Calculations on phosphorus on the sulfur site in zinc-blende ZnS with DFT-HSE06 (remark: not converged with the cell's size; the host's gap may be too narrow; not checked against measurements) yield a transition level above valence band (+1/0) of 0.46 eV and a transition level below conduction band (+1/0) of 2.92 eV. Calculations on the removal of one surface atom as H2O(g) on Al2O3 (amorphous, initially bare) after HCl adsorption to a surface coverage of 5.4 per square nanometer (1.11 nm^2 surface supercell) with rev-vdW-DF2//r2SCAN+rVV10 (remark: not checked against measurements; a rebuilt layer, which a real surface needn't reach; an upper bound; one patch of a glass that a learned potential made) yield a removal energy (at the easiest site found, with any ligands taken from the surface) of 1.42 eV. Calculations on an ordered monolayer of the phosphonic acid C11H26NO3P (R-PO(OH)2 → RPO3H* + H*, R = 11-aminoundecyl, H* on a surface anion) on clean anatase TiO2(101) surface with BEEF-vdW on rev-vdW-DF2 geometries (remark: this kind of calculation missed its lab check; at one density or more, protons moved, so the layer isn't quite the equation's product) yield a packing density with the lowest energy per molecule (out of 2.58, 3.45 and 5.17) of 2.58 molecules/nm². With ωB97X-D3(BJ), we obtain for the gas-phase adduct of W(CO)5 with HF preceding oxidative addition to form WHF(CO)5 (2S+1 = 1) an entropy at 298 K and 1 bar relative to the separated reactants of -100.5 J/(mol K) and a total Hirshfeld charge on the first reactant's atoms of -0.18 e. Calculations on wurtzite-type GaN with calcium substituted on 25% and niobium on 12.5% of the cation sites (σ = 0, Ga30Ca12Nb6N48 SQS (one configuration), lowest path found for P reversal of 48 f.u., no constraint on the path) with HSE06 on r2SCAN+rVV10 geometries (remark: not checked against measurements) yield a switching barrier of 47.2 meV per formula unit. Calculations on the band of the Sn-B stretch of BH2 bonded to Si and Sn (one mode per cell) at the reacting site after the step BH3(g) → BH2* + H* (at the two atoms of one dimer (bare Si and bare Sn)) on clean Si(001)-2×1 (2.4 nm² cell) with rev-vdW-DF2 (remark: not checked against measurements; the product may have lower forms) yield an infrared intensity (per cell, field normal to the surface) of 0.2 km/mol. With rev-vdW-DF2, we obtain for an ordered monolayer of the thiol C11H22S (R-SH → RS* + H*, R = undec-10-enyl, H* on a surface anion) on uncoated wurtzite-phase ZnO (10-10) (2.98 molecules per square nanometre, with 1 in the computational cell) (remark: not checked against measurements) a reaction energy per molecule (from the uncoated surface and the gas, negative if favourable) of -2.69 eV and a reaction energy per area (from the uncoated surface and the gas, negative if favourable) of -8.0 eV/nm². With DFT-HSE06, we obtain for zirconium on the gallium site in gallium monoarsenide (GaAs) (charge 0, spin 1/2, about D2 symmetry, nucleus: As with 3 Ga at 2.44 to 2.45 Å and 1 Zr at 2.61 Å, 2.61 Å from the atom with the most spin, mean of 4 alike) (remark: the isotropic part lacks core polarization; in a test radical the isotropic part was over 25% off the all-electron value) an isotropic ⁷⁵As hyperfine coupling a of -44.7 MHz and an axial ⁷⁵As hyperfine coupling b (A∥ = a + 2b) of -2.53 MHz. With r2SCAN+rVV10, we obtain for the reaction N-H* + Ta(OEt)5 → N-Ta(OEt)4* + EtOH (first ligand exchange) on (0001)-oriented beta-Si3N4 with surface concentrations of 6.0 NH2/nm2 and 6.0 NH/nm2 (slab area 1.50 nm² per cell) (remark: charges from the smooth valence density) a Bader charge of the reacting N atom at the transition state of -1.79 e, a Bader charge of the reacting H atom at the transition state of 0.58 e, a Bader charge of the reacting Ta atom at the transition state of 2.92 e and a Bader charge of the reacting O atom at the transition state of -1.23 e. Calculations on HCHO(ads) → CH2(ads) + O(ads) on Mo(110) at a C6H6 precoverage of 1.7 nm⁻² (cell cross-section 1.75 nm^2) with rev-vdW-DF2 (remark: this method missed its lab check on clean surfaces' barriers; the clean surface's cell may differ in width) yield an energy of the transition state less that on the clean surface, both relative to the gas of 0.03 eV. With r2SCAN+rVV10, we obtain for one H2S molecule on free-standing graphene with a ten-atom hole (two fused rings) whose 8 rim atoms each carry one H (at the transition state for passing through) (remark: a lower path may be missing) a harmonic wavenumber of the guest with the sheet held still (highest mode) of 2715 cm-1, a harmonic wavenumber of the guest with the sheet held still (2nd highest mode) of 2688 cm-1, a harmonic wavenumber of the guest with the sheet held still (3rd highest mode) of 1202 cm-1, a harmonic wavenumber of the guest with the sheet held still (4th highest mode) of 287 cm-1, a harmonic wavenumber of the guest with the sheet held still (5th highest mode) of 249 cm-1 and a harmonic wavenumber of the guest with the sheet held still (6th highest mode) of 183 cm-1. Calculations on a defect pair of calcium on the hafnium site and carbon on the oxygen site in monoclinic hafnium(IV) oxide in P2_1/c (charge 0, spin 1, on the O site with 3 Hf at a mean 2.08 Å, about C1 symmetry, nucleus: Hf with 6 O at 2.02 to 2.28 Å and 1 C at 2.51 Å, 2.51 Å from the atom with the most spin) with PBEsol on HSE06 geometries yield a net spin on the atom (in its Voronoi cell) of 0.084 electrons. With DFT-r2SCAN, we obtain for a freestanding [110]-oriented nanowire, 1.18 nm in diameter, of Os2Al3 in I4/mmm (35 atoms/cell, cell formula Al21Os14, 300 K, I ∥ wire axis) (remark: not checked against measurements; partly reconstructed from the ideal cut; magnetic here, unlike the bulk, perhaps spuriously; its moments gain little, and may vanish with more k-points) a ballistic conductance (Fermi level shifted by -0.2 eV) of 5.67 G₀, a ballistic conductance (Fermi level shifted by -0.1 eV) of 4.67 G₀, a ballistic conductance (Fermi level shifted by +0.1 eV) of 4.36 G₀ and a ballistic conductance (Fermi level shifted by +0.2 eV) of 5.37 G₀. Calculations on Pca2₁ Hf0.75Zr0.25O2 with 12.5% Gd on cation sites, compensated by vacancies on 3.12% of O sites (fully relaxed, single Hf21Zr7Gd4O62 SQS) with DFT-r2SCAN (remark: not checked against measurements) yield a mean optical permittivity of 4.66. Calculations on an Al atom (bonded to 3 Ru of the surface) of the adsorbed product of the step AlMe2* → AlMe* + Me* (earlier: AlMe3 monomer dissociates at its bond to Me) on clean Ru(0001) (θ = 0.99 nm⁻²) with PBEsol ΔSCF on r2SCAN+rVV10 geometries (remark: its lab check passed, but had no case like this; one Me had left the Al atom beforehand, which the equation doesn't show; its calibration, in a metal, may not carry over; the product may have lower forms) yield a core-level Al 2p3/2 binding energy (from the Fermi level, calibrated to one measured line) of 72.14 eV. With PBEsol on HSE06 geometries, we obtain for a defect pair of titanium on the hafnium site and carbon on the oxygen site in ordered Hf0.5Zr0.5O2 in Pc (polar orthorhombic phase, Hf and Zr in alternate (001) planes, charge -1, spin 1/2, on the O site with 2 Hf and 1 Zr at a mean 2.11 Å, about C1 symmetry, nucleus: O with 2 Zr at 2.03 to 2.15 Å and 1 Hf at 2.11 Å, 2.93 Å from the atom with the most spin) (remark: this charge is never the stable one) an isotropic ¹⁷O hyperfine coupling a of -7.72 MHz, an axial ¹⁷O hyperfine coupling b (A∥ = a + 2b) of -2.93 MHz, a quadrupole coupling eQVzz/h of ¹⁷O of 1.42 MHz and a net spin on the atom (in its Voronoi cell) of 0.019 electrons. Calculations on aqueous-phase Ge–F bond cleavage in [GeF4-F]⁻ by H2O with assistance from HF (associative pathway, 3 additional explicit waters, etchant concentration 1 mol/L) with LC-ωPBE-D3(BJ)/SMD//B3LYP-D4 (remark: this method missed its lab check) yield a Gibbs energy barrier at 25 °C (largest rise from the reactants or any minimum reached first, even off the path) of 70.9 kJ/mol and a log10 of the Eyring rate per bond in s⁻¹ (25 °C, 1 mol/L of etchant) of 0.4. Calculations on a defect pair of an oxygen vacancy and titanium on the gallium site in monoclinic gallium sesquioxide (Ga site: 6-fold O coordination, mean distance 2.00 Å, O site: 4-fold Ga coordination, mean distance 2.01 Å, net moment 0 μB (q = +3) and 1 μB (q = +2)) with DFT-HSE06 (remark: one charge is never the lowest (negative U); the pair isn't bound at some charges) yield a mass-weighted displacement ΔQ between the charge states (+3/+2) of 1.66 amu^½ Å and a largest displacement of an atom between the charge states (+3/+2) of 0.13 Å. With binary-encounter-Bethe (BEB) theory on G0W0 levels//ωB97X-D3(BJ), we obtain for gaseous GaCl(OiPr) (name: chloro(isopropoxo)gallium) (remark: not checked against measurements) a total electron-impact ionization cross section at 70 eV of 16.7 Å², a total electron-impact ionization cross section at 100 eV of 16.3 Å², a total electron-impact ionization cross section at 200 eV of 13.2 Å², a total electron-impact ionization cross section at 500 eV of 8.05 Å² and a total electron-impact ionization cross section at 1000 eV of 4.99 Å². Calculations on the aqueous cleavage of the Si-O bond of SiF3-OSiH3 (a cluster model of SiO2) by F⁻ (2 further explicit waters, etchant at 1 mol/L, associative path) with B3LYP-D4/C-PCM (remark: this method missed its lab check) yield a Gibbs energy rise at 25 °C (between the two points that set ωB97M-V's barrier) of 44.2 kJ/mol. With B3LYP-D4/C-PCM with no outer waters, we obtain for the [GeCl2(OH)2]²⁻ anion in water (seesaw, S = 0) a highest harmonic wavenumber of 3746 cm-1. With LAK on r2SCAN+rVV10 geometries, we obtain for 2H-MoTe2 (P63/mmc) with As on 1.56% of the Te sites (4.1×10²⁰ cm⁻³) (bulk layered crystal, periodic array of neutral dopants, at the undoped r2SCAN+rVV10 lattice, no spin-orbit coupling) (remark: not checked against measurements) a Fermi level below the valence band edge (undoped host with as many holes in rigid bands) of 0.104 eV and a density of states at the Fermi level (undoped host with as many holes in rigid bands) of 7.1e+21 per eV per cm³. Calculations on an O atom (neighbours Ga at 1.84 Å (which has 5 O), Ga at 1.88 Å (4 O), Zn at 1.96 Å (4 O)) in amorphous gallium-zinc oxide (2:1 Ga:Zn) (defect-free, melt-quenched sample 7, broadened by 1 eV, energy scale aligned to the experimental peak of ZnO) with LAK with a full core hole on r2SCAN geometries (remark: not checked against measurements; a learned potential made the glass) yield a peak cross-section of the O K-edge absorption (1st of 3 peaks) of 1.03 Mb, a peak cross-section of the O K-edge absorption (2nd of 3 peaks) of 0.94 Mb and a peak cross-section of the O K-edge absorption (3rd of 3 peaks) of 0.37 Mb. Calculations on the second transition state in the aqueous cleavage of the Si-O bond of SiF3-OAl(OH)2(H2O) (a cluster model of a silicate of Al) by H3PO4 (3 further explicit waters, etchant at 1 mol/L, associative path; at this point: 2 H transfers) with ωB97M-V/SMD//B3LYP-D4 yield a Si-O Wiberg bond order (bond to the leaving group) of 0.67, an intrinsic atomic orbital charge on the central Si of 2.01 e and an intrinsic atomic orbital charge on the leaving O of -0.94 e.